Computed values

Calculations on substitutional In on the Si site in tetragonal BeOsSi (beryllium osmium silicide) (I4mm) (1 out of 9) with r2SCAN yield a lattice parameter along the a axis of 3.014 Å, a length of lattice vector c of 7.706 Å, an average of the 10 shortest interatomic distances from the doping site of 2.593 Å and a volumetric strain based on volume per atom of 3.046 %.

Calculations on orthorhombic Cs₂TlSb (cesium thallium antimonide) (Imm2) with r2SCAN yield a lattice parameter along the a axis of 4.656 Å, a lattice constant b of 6.361 Å and a length of lattice vector c of 12.39 Å.

With r2SCAN, we obtain for monoclinic YLuTa₂O₈ (yttrium lutetium tantalum oxide) (C2) a lattice parameter along the a axis of 6.963 Å, a lattice constant b of 10.91 Å and a length of lattice vector c of 5.051 Å.

With r2SCAN, we obtain for Ca substituting for Rb in RbGaCr2O8 (C2/m) (1 in 4) a lattice parameter along the a axis of 8.623 Å, a lattice constant b of 5.459 Å, a length of lattice vector c of 7.574 Å, an average of the 10 shortest interatomic distances from the doping site of 2.875 Å and a volumetric strain based on volume per atom of -4.670 %.

Calculations on substitutional Cr on the Bi site in eulytine-type bismuth germanate (1 out of 8) with r2SCAN yield a lattice parameter along the a axis of 10.42 Å, an average of the 3 shortest interatomic distances from the doping site of 1.882 Å and a volumetric strain based on volume per atom of -3.365 %.

With PBEsol, we obtain for a (100) film of TaWMo (about 13 Å thick) a lattice parameter along the a axis of 3.176 Å, a lattice constant b of 9.582 Å, a mean nearest-neighbour (NN) spacing of 2.668 Å and a z_max − z_min of the atomic positions of 11.19 Å.

Calculations on substitutional In on the Cd site (site 2 of 2) in trigonal Cd₂ZnSe₃ (cadmium zinc selenide) (P3m1) (1 out of 8) with r2SCAN yield a lattice parameter along the a axis of 4.226 Å, a length of lattice vector c of 10.52 Å, an average of the 4 shortest interatomic distances from the doping site of 2.659 Å and a volumetric strain based on volume per atom of 1.432 %.

With r2SCAN, we obtain for substitutional Ag on the Mn site in orthorhombic MgMnHfSe₄ (magnesium manganese hafnium selenide) (Imma) (1 out of 4) a lattice parameter along the a axis of 7.718 Å, a lattice constant b of 7.793 Å, a length of lattice vector c of 11.49 Å, an average of the 6 shortest interatomic distances from the doping site of 2.826 Å and a volumetric strain based on volume per atom of 0.346 %.

With r2SCAN+D3(BJ), we obtain for tetragonal Nb₃S₂ (niobium sulfide) (I4/mmm) a lattice parameter along the a axis of 3.331 Å, a length of lattice vector c of 15.18 Å, a crystallographic density D_x of 6.760 g/cm³, a mean nearest-neighbour (NN) spacing of 2.550 Å and a mean bond length at the S site for 5-fold coordination of 2.550 Å.

Calculations on substitutional Hf on the Ti site in tetragonal Ti₂Te (titanium telluride) (I4/mmm) (1 out of 18) with r2SCAN yield a lattice parameter along the a axis of 3.546 Å, a length of lattice vector c of 8.812 Å, an average of the 10 shortest interatomic distances from the doping site of 2.940 Å and a volumetric strain based on volume per atom of 1.189 %.

Calculations on substitutional Sb on the Ga site in zinc-blende gallium nitride (F4̄3m) (1 out of 16) with r2SCAN yield a lattice parameter along the a axis of 4.551 Å, an average of the 4 shortest interatomic distances from the doping site of 2.209 Å and a volumetric strain based on volume per atom of 3.616 %.

With r2SCAN, we obtain for substitutional Si on the Bi site (site 2 of 2) in orthorhombic Sr₂Bi₂O₅ (strontium bismuth oxide) (Pnma) (1 out of 8) a lattice parameter along the a axis of 14.34 Å, a lattice constant b of 6.143 Å, a length of lattice vector c of 7.627 Å, an average of the 3 shortest interatomic distances from the doping site of 1.637 Å and a volumetric strain based on volume per atom of -1.578 %.

With PBEsol, we obtain for substitutional Sc on the Eu site in rhombohedral EuRh₃B (europium rhodium boride) (R3̄m) (1 out of 7) a lattice parameter along the a axis of 5.890 Å, a length of lattice vector c of 7.217 Å, an average of the 12 shortest interatomic distances from the doping site of 2.868 Å and a volumetric strain based on volume per atom of -1.007 %.

Calculations on substitutional K on the Ba site in monoclinic Ba₂Pt₈As (barium platinum arsenide) (Cm) (1 out of 6) with r2SCAN yield a lattice parameter along the a axis of 5.588 Å, a lattice constant b of 18.23 Å, a length of lattice vector c of 4.251 Å, an average of the 17 shortest interatomic distances from the doping site of 3.386 Å and a volumetric strain based on volume per atom of -0.702 %.

With HSE06, we obtain for substitutional La on the W site in wolframite-type magnesium tungstate (1 out of 8) a lattice parameter along the a axis of 4.787 Å, a lattice constant b of 5.769 Å, a length of lattice vector c of 4.989 Å, an average of the 6 shortest interatomic distances from the doping site of 2.373 Å and a volumetric strain based on volume per atom of 5.078 %.

With HSE06+D3, we obtain for Mg2Al2Se3Te2 (P-3m1) a lattice parameter along the a axis of 4.026 Å, a length of lattice vector c of 16.62 Å, a crystallographic density D_x of 4.233 g/cm³, a mean nearest-neighbour (NN) spacing of 2.512 Å and an average interlayer distance d of 16.62 Å.

With r2SCAN, we obtain for Ir substituting for W in WAs2 (C2/m) (1 in 12) a lattice parameter along the a axis of 9.055 Å, a lattice constant b of 3.428 Å, a length of lattice vector c of 7.651 Å, an average of the 11 shortest interatomic distances from the doping site of 2.875 Å and a volumetric strain based on volume per atom of 0.844 %.

With PBEsol, we obtain for orthorhombic intermetallic Nb₆Mn₅Ru (Immm) a lattice parameter along the a axis of 4.312 Å, a lattice constant b of 6.103 Å, a length of lattice vector c of 12.92 Å, a crystallographic density D_x of 9.119 g/cm³, a mean nearest-neighbour (NN) spacing of 2.613 Å and a separation of the closest pair of atoms of 2.602 Å.

With r2SCAN, we obtain for substitutional Co on the Al site (next to 9 Al and 3 Mo) in monoclinic intermetallic MoAl₅ (C2/c) (1 out of 30) a lattice parameter along the a axis of 8.485 Å, a lattice constant b of 4.909 Å, a length of lattice vector c of 9.117 Å, an average of the 12 shortest interatomic distances from the doping site of 2.731 Å and a volumetric strain based on volume per atom of -0.725 %.

With r2SCAN, we obtain for substitutional Tc on the Re site in double perovskite ReCoBa₂O₆ (1 out of 4) (remark: not the ground state) a lattice parameter along the a axis of 8.066 Å, an average of the 6 shortest interatomic distances from the doping site of 2.043 Å and a volumetric strain based on volume per atom of -0.240 %.

Calculations on hexagonal intermetallic Hf₃Co₂Li₃ (P6̄2m) with r2SCAN yield a lattice parameter along the a axis of 7.042 Å, a length of lattice vector c of 3.109 Å, a crystallographic density D_x of 8.382 g/cm³, a mean nearest-neighbour (NN) spacing of 2.587 Å and a mean bond length at the Hf site for 12-fold coordination of 2.903 Å.

With HSE06, we obtain for Rb4HClBr2 (P2/m) a lattice parameter along the a axis of 8.202 Å, a lattice constant b of 4.738 Å, a length of lattice vector c of 8.237 Å, a crystallographic density D_x of 2.958 g/cm³, a mean nearest-neighbour (NN) spacing of 3.290 Å and a mean bond length at the Rb site for 6-fold coordination of 3.357 Å.

Calculations on trigonal intermetallic Sc₃Pd₂Ni (P3̄m1) with r2SCAN yield a lattice parameter along the a axis of 4.597 Å, a length of lattice vector c of 11.26 Å, a crystallographic density D_x of 6.551 g/cm³, a mean nearest-neighbour (NN) spacing of 2.777 Å and a separation of the closest pair of atoms of 2.751 Å.

Calculations on CoCu2Al (R3m) with PBEsol yield a lattice parameter along the a axis of 2.604 Å, a length of lattice vector c of 24.10 Å, a crystallographic density D_x of 7.497 g/cm³, a mean nearest-neighbour (NN) spacing of 2.475 Å and a separation of the closest pair of atoms of 2.436 Å.

With HSE06, we obtain for substitutional Sb on the As site in ZrCuSiAs-type ZnLaAsO (P4/nmm) (with 12.5% antimony) a lattice parameter along the a axis of 4.113 Å, a length of lattice vector c of 9.192 Å, an average of the 4 shortest interatomic distances from the doping site of 2.701 Å and a volumetric strain based on volume per atom of 1.603 %.

With r2SCAN, we obtain for Au substituting for Pd (next to 10 Pd and 2 Sn) in Pd5Sn (R32) (1 in 20) a lattice parameter along the a axis of 4.846 Å, a length of lattice vector c of 13.94 Å, an average of the 12 shortest interatomic distances from the doping site of 2.830 Å and a volumetric strain based on volume per atom of 0.782 %.

Calculations on Zn substituting for Cu in CuIn2PSe2 (I-4m2) (1 in 5) with r2SCAN yield a lattice parameter along the a axis of 4.181 Å, a length of lattice vector c of 17.46 Å, an average of the 4 shortest interatomic distances from the doping site of 2.482 Å and a volumetric strain based on volume per atom of 1.851 %.

With r2SCAN+rVV10, we obtain for Y substituting for Bi (site 2 of 2) in GeBi4Te7 (P-3m1) (1 in 16) a lattice parameter along the a axis of 4.355 Å, a length of lattice vector c of 24.50 Å, an average of the 6 shortest interatomic distances from the doping site of 3.090 Å and a volumetric strain based on volume per atom of 0.154 %.

Calculations on substitutional Mn on the Mg site in cubic Mg₂Sc₆O (magnesium scandium oxide) (Fm3̄m) (1 out of 8) with PBEsol yield a lattice parameter along the a axis of 8.964 Å, an average of the 12 shortest interatomic distances from the doping site of 3.076 Å and a volumetric strain based on volume per atom of -1.346 %.

Calculations on substitutional Sc on the Sn site in 1T-tin diselenide (1 out of 9) with r2SCAN+D3(BJ) yield a lattice parameter along the a axis of 3.846 Å, a length of lattice vector c of 6.022 Å, an average of the 6 shortest interatomic distances from the doping site of 2.715 Å and a volumetric strain based on volume per atom of -2.231 %.

With r2SCAN, we obtain for tetragonal intermetallic ScZrRh₆ (P4/mmm) a lattice parameter along the a axis of 5.542 Å, a length of lattice vector c of 3.917 Å, a crystallographic density D_x of 10.40 g/cm³, a mean nearest-neighbour (NN) spacing of 2.765 Å and a mean bond length at the Zr site for 12-fold coordination of 2.774 Å.

Calculations on substitutional Se on the S site in tetragonal Ba₂Ca₂SbBiS (I4mm) (1 out of 5) with r2SCAN yield a lattice parameter along the a axis of 5.290 Å, a length of lattice vector c of 18.19 Å, an average of the 4 shortest interatomic distances from the doping site of 2.699 Å and a volumetric strain based on volume per atom of 0.979 %.